DFT results

S3SeZn4 (space group Pm) by Stillinger-Weber (force field) → average volume per atom 20.7 A^3/atom
BiSbTe4Tl2 (space group C2/m) by DFT-HSE06 → calculated band gap 0.39 eV
HfMg4O8Ti (space group C2/m) by MACE-MPA-0 (machine-learned potential) → average volume per atom 11.5 A^3/atom
InN4Sc2Y (space group I-4m2), uniaxial [110] strain of +1.6% by DFT-PBEsol → average volume per atom 12.5 A^3/atom
CdHg2Mg2Se5 (space group I-4m2) by DFT (LDA) → lowest optical-branch frequency at the BZ center (negative for an imaginary mode) 22.41 cm⁻¹
Mg2S3SeZn2 (space group P3m1), ε_biax = +2.4% in the (10-10) plane, all other strains zero by HSE06@PBE → calculated band gap 2.73 eV
Al3Ga3N8Sc2 (space group Pm) by DFT-PBE → CBM effective mass 0.27 m_0
Fe2LaSi2 (space group I4/mmm) by DFT-r2SCAN → DOS near E_F (about ±0.2 eV) 0.636 states/eV per atom
copper aluminum telluride (space group P3m1) by SevenNet-0 (machine-learned potential) → average volume per atom 28.0 A^3/atom
MgCuPCl (space group Pmm2) by DFT-PBEsol → formation energy -0.50 eV per atom
Cd2SSe (space group P-4m2) by GW (G0W0@PBE) → calculated band gap 1.44 eV
HfSSe (space group P3m1) by HSE06@PBE → calculated lowest direct band-gap energy E_dir 2.539 eV